DFT results

formula  symmetry  functional  remark  bulk modulus [GPa]
Li4TiSnN4  C2/m  PBEsol+U  -  126
tetragonal Zn2Ag2Sr  I4/mmm, No. 139  hybrid DFT (HSE06)  doubtful: it relaxed to a cell whose proportions differ from the given one's by over 8%  50
tetragonal AlZn2Cu4  I4/mmm, No. 139  MACE-MPA-0 (machine-learned potential)  -  97
monoclinic InNa3P2O8  C2/m, No. 12  SevenNet-0+D3(BJ) (machine-learned potential)  -  77
Al6P3As2Sb  Pmm2  PET-MAD-S 1.6 (machine-learned potential)  -  70
monoclinic InSc2N3  P2/m, No. 10  DFT (PBEsol)  -  201
Ta3W2V  P4/mmm  DFT (PBEsol)  -  237
Ba2AuO2Cl  R-3m  PET-MAD-S 1.6 (machine-learned potential)  -  44
rhombohedral AlInSc6N8  R3m, No. 160  DFT (PBEsol)  -  213
orthorhombic Al4Ni3Ag  Cmmm, No. 65  hybrid DFT (HSE06)  -  150
rhombohedral Pb3Ge5  R3m, No. 160  PET-MAD-S 1.6 (machine-learned potential)  -  37
tetragonal Al4Ga3InSr2Ba2  I4mm, No. 107  DFT (PBEsol)  -  35
rhombohedral CdCa2SeO6  R-3, No. 148  PET-OMat-S (machine-learned potential)  -  112
cubic PdFe4Ti  F-43m, No. 216  EAM (force field)  -  192
tetragonal Al3CoMn2  P4/mmm, No. 123  DFT (PBEsol)  -  152
trigonal PtSnZrS6  P3m1, No. 156  PET-OMAD-S+D3(BJ) (machine-learned potential)  doubtful: it relaxed to a cell whose proportions differ from the given one's by over 8%  56